When the intermediate in the aqueous cleavage of the Si-O bond of Si(OCH3)2(CH=CH2)-OCH3 by acid hydrolysis with H3O⁺ (3 further explicit waters, etchant at 1 mol/L, associative path; at this point: adduct) is calculated with ωB97M-V/SMD//B3LYP-D4, the Si-O Wiberg bond order (bond to the leaving group) is 0.28, the intrinsic atomic orbital charge on the central Si is 1.75 e and the intrinsic atomic orbital charge on the leaving O is -0.55 e.
We ran ωB97M-V/SMD//B3LYP-D4 on the first transition state in the aqueous cleavage of the Si-O bond of SiH2(SiH3)-OH (a cluster model of silicon) by H3PO4 (3 further explicit waters, etchant at 1 mol/L, associative path; at this point: Si-O forms and H transfer) and found that its Si-O Wiberg bond order (bond to the leaving group) is 0.46, its intrinsic atomic orbital charge on the central Si is 0.82 e, its intrinsic atomic orbital charge on the leaving O is -0.82 e and its Si-O Wiberg bond order (forming bond) is 0.35.
When the intermediate in the aqueous cleavage of the Si-O bond of SiH(OH)2-OSiH3 (a cluster model of hydrogen silsesquioxane) by OH⁻ (3 further explicit waters, etchant at 1 mol/L, associative path; at this point: adduct) is calculated with ωB97M-V/SMD//B3LYP-D4, the Si-O Wiberg bond order (bond to the leaving group) is 0.53, the intrinsic atomic orbital charge on the central Si is 1.62 e and the intrinsic atomic orbital charge on the leaving O is -1.05 e.
We ran ωB97M-V/SMD//B3LYP-D4 on the third intermediate in the aqueous cleavage of the Si-O bond of Si(OSiH3)F2-OSiH3 (a cluster model of SiO2) by water (helped by H2PO4⁻) (3 further explicit waters, etchant at 1 mol/L, associative path; at this point: adduct) and found that its Si-O Wiberg bond order (bond to the leaving group) is 0.38, its intrinsic atomic orbital charge on the central Si is 1.97 e and its intrinsic atomic orbital charge on the leaving O is -0.86 e.
When the second transition state in the aqueous cleavage of the Si-O bond of Si(OH)-O at a corner of the cube Si8O12, whose other corners bear H (a cluster model of SiO2) by HF2⁻ (3 further explicit waters, etchant at 1 mol/L, associative path; at this point: Si-O breaks and H transfer) is calculated with ωB97M-V/SMD//B3LYP-D4, the Si-O Wiberg bond order (bond to the leaving group) is 0.33, the intrinsic atomic orbital charge on the central Si is 1.93 e and the intrinsic atomic orbital charge on the leaving O is -0.91 e.
When the third transition state in the aqueous cleavage of the Si-O bond of SiF3-OSi(OSiH3)3 (a cluster model of SiO2) by F⁻ (3 further explicit waters, etchant at 1 mol/L, associative path; at this point: 3 H transfers) is calculated with ωB97M-V/SMD//B3LYP-D4, the Si-O Wiberg bond order (bond to the leaving group) is 0.46, the intrinsic atomic orbital charge on the central Si is 1.96 e and the intrinsic atomic orbital charge on the leaving O is -0.98 e.
We ran ωB97M-V/SMD//B3LYP-D4 on the second transition state in the aqueous cleavage of the Si-O bond of Si(NH2)3-OSiH3 (a cluster model of silicon oxynitride) by HF2⁻ (3 further explicit waters, etchant at 1 mol/L, associative path; at this point: 2 H transfers) and found that its Si-O Wiberg bond order (bond to the leaving group) is 0.54, its intrinsic atomic orbital charge on the central Si is 1.80 e and its intrinsic atomic orbital charge on the leaving O is -1.05 e.
We ran ωB97M-V/SMD//B3LYP-D4 on the second transition state in the aqueous cleavage of the Si-O bond of SiF3-OSi(CH3)3 (a cluster model of a silylated oxide or low-k film) by water (helped by H3PO4) (3 further explicit waters, etchant at 1 mol/L, associative path; at this point: H transfer) and found that its Si-O Wiberg bond order (bond to the leaving group) is 0.72, its intrinsic atomic orbital charge on the central Si is 2.00 e and its intrinsic atomic orbital charge on the leaving O is -1.01 e.
When the third transition state in the aqueous cleavage of the Si-O bond of Si(OSiH3)(OH)2-OSiH3 (a cluster model of SiO2) by water (helped by HF) (3 further explicit waters, etchant at 1 mol/L, associative path; at this point: Si-O breaks) is calculated with ωB97M-V/SMD//B3LYP-D4, the Si-O Wiberg bond order (bond to the leaving group) is 0.20, the intrinsic atomic orbital charge on the central Si is 1.91 e and the intrinsic atomic orbital charge on the leaving O is -0.87 e.
When the third transition state in the aqueous cleavage of the Si-O bond of Si(OH)F2-OSiH3 (a cluster model of SiO2) by F⁻ (6 further explicit waters, etchant at 1 mol/L, associative path; at this point: H transfer) is calculated with ωB97M-V/SMD//B3LYP-D4, the Si-O Wiberg bond order (bond to the leaving group) is 0.52, the intrinsic atomic orbital charge on the central Si is 1.92 e and the intrinsic atomic orbital charge on the leaving O is -1.01 e.
We ran ωB97M-V/SMD//B3LYP-D4 on the fourth transition state in the aqueous cleavage of the Si-O bond of Si(OH)F2-OSiH3 (a cluster model of SiO2) by acid hydrolysis with H3O⁺ (3 further explicit waters, etchant at 1 mol/L, associative path; at this point: Si-O breaks and H transfer) and found that its Si-O Wiberg bond order (bond to the leaving group) is 0.16, its intrinsic atomic orbital charge on the central Si is 2.04 e and its intrinsic atomic orbital charge on the leaving O is -0.88 e.
We ran ωB97M-V/SMD//B3LYP-D4 on the intermediate in the aqueous cleavage of the Si-O bond of Si(CH3)(OH)2-OSiH3 (a cluster model of a low-k organosilicate) by HCl (3 further explicit waters, etchant at 1 mol/L, its parts already together, associative path; at this point: adduct) and found that its Si-O Wiberg bond order (bond to the leaving group) is 0.36, its intrinsic atomic orbital charge on the central Si is 1.67 e, its intrinsic atomic orbital charge on the leaving O is -0.85 e and its Si-Cl Wiberg bond order (new bond) is 0.56.